DFT results

bare Ru(0001), (tert-butylimido)tris(dimethylamido)tantalum adsorbed on a full inhibitor layer of (dimethylamino)trimethylsilane (bound by SiMe3(NMe2) → SiC5H14N* + ½ H2; 1.9 per nm²), 1.57 nm² cell by transition-state theory on r²SCAN+rVV10 (remark: not checked against measurements; with estimated vibrations) -> log10 of the rate constant of molecular desorption in s⁻¹ (150 °C) 11.9
bare W(110), H2 adsorbed on a full inhibitor layer of 1-hexyne (bound by BuCCH → C6H9* + ½ H2; 5.4 per nm²), 1.48 nm² cell by optB88-vdW//r²SCAN+rVV10 (remark: r2SCAN+rVV10 missed its lab check on layers' densities and losses) -> molecular adsorption energy (negative if bound) -0.02 eV
surface-chlorinated (-111)-oriented monoclinic HfO2 carrying 2.3 terminally bound and 6.9 bridge-bonded Cl per nm², reaction Cl* + Hf(NEtMe)4 → NEtMe* + HfCl(NEtMe)3 (Hf(NEtMe)4 = tetrakis(ethylmethylamido)hafnium), 1.31 nm² supercell, gas pressure 10 Pa by transition-state theory on HSE06-D3(BJ)//r²SCAN+rVV10 (remark: r2SCAN+rVV10 missed its lab check on sticking probabilities; includes the strain of a crowded layer) -> Arrhenius activation energy of the reaction from the adsorbed state (250 °C) 1.71 eV, log10 of the rate constant of the reaction from the adsorbed state in s⁻¹ (250 °C) -7.0, log10 of the reverse rate constant in s⁻¹ (250 °C) -5.5, log10 of the reaction probability per collision (250 °C) -17.5
α-cristobalite SiO2(101) with 4.9 single silanols per nm², reaction Ru(tmm)(CO)3 → Ru(tmm)(CO)2* + CO (Ru(tmm)(CO)3 = tricarbonyl(trimethylenemethane)ruthenium) at a full inhibitor layer of (dimethylamino)trimethylsilane (bound by SiMe3(NMe2) + H* → SiC3H9* + C2H7N; 2.5 per nm²), 1.63 nm² cell, gas at 10 Pa by transition-state theory on optB88-vdW//r²SCAN+rVV10 (remark: not checked against measurements; with estimated vibrations) -> log10 of the net rate per site in s⁻¹, ignoring competing reactions (150 °C) -23.5, log10 of the net rate per site in s⁻¹, ignoring competing reactions (250 °C) -19.1, log10 of the net rate per site in s⁻¹, ignoring competing reactions (350 °C) -16.0
clean TiN(100) surface, bis(acetylacetonato)dicarbonylruthenium adsorbed on a full inhibitor layer of bis(dimethylamino)dimethylsilane (bound by SiMe2(NMe2)2 → SiC4H12N* + C2H6N*; 1.1 per nm²), 1.78 nm² supercell, gas pressure 10 Pa by transition-state theory on optB88-vdW//r²SCAN+rVV10 (remark: not checked against measurements; with estimated vibrations) -> log10 of the equilibrium fractional coverage by the intact molecule, ignoring reactions (250 °C) -5.1
Si0.5Ge0.5(100) with Si–Ge dimers each carrying OH on the Si and H on the Ge, the OH alternating sides along the row, reaction O-H* + MoCl5 → O-MoCl4* + HCl at a full inhibitor layer of (dimethylamino)trimethylsilane (bound by SiMe3(NMe2) + H* → SiC3H9* + C2H7N; 3.3 per nm²), less one molecule per cell,, 1.22 nm² supercell, gas pressure 10 Pa by transition-state theory on rev-vdW-DF2//r²SCAN+rVV10 (remark: not checked against measurements; an electron may have moved between the precursor and the surface; one random arrangement of the alloy; with estimated vibrations) -> Arrhenius activation energy of the reaction from the adsorbed state (400 °C) 0.84 eV, log10 of the rate constant of the reaction from the adsorbed state in s⁻¹ (400 °C) 5.4, log10 of the reverse rate constant in s⁻¹ (400 °C) 6.8, log10 of the reaction probability per collision (400 °C) -4.6
bare Cu(111), (cyclopentadienyl)trimethoxohafnium adsorbed on a full inhibitor layer of acetylacetone (enol) (bound by Hacac → C5H7O2* + ½ H2; 2.7 per nm²), 1.48 nm² cell by rev-vdW-DF2//r²SCAN+rVV10 (remark: not checked against measurements; the inhibitors move aside, over an unknown barrier) -> molecular adsorption energy (negative if bound) -0.46 eV
amorphous RuO2 film on Ru(0001) bearing 3.8 OH/nm² (model of the native oxide on Ru), reaction O-H* + Hf(NEtMe)4 → O-Hf(NEtMe)3* + HNEtMe (Hf(NEtMe)4 = tetrakis(ethylmethylamido)hafnium), A = 1.57 nm² per cell by RPBE//r²SCAN+rVV10 (remark: r2SCAN+rVV10 missed its lab check on barriers; a lower path may exist; a lower, reacted state exists; a structure isn't fully relaxed; includes a change of the surface's moments; includes a rearrangement of the surface; its electronic state is in doubt; one patch of a glass that a learned potential made) -> activation barrier (from the adsorbed state) 0.22 eV